Computed values

Compound & Symmetry & Functional & Result \\
\hline
LiRhCd$_{2}$ & Fm$\bar{3}$m, cubic & r²SCAN & volume 16.5 Å^3/atom \\
CsAlTeS & C2, monoclinic & HSEsol & net magnetic moment μ 0.00 Bohr magnetons per atom \\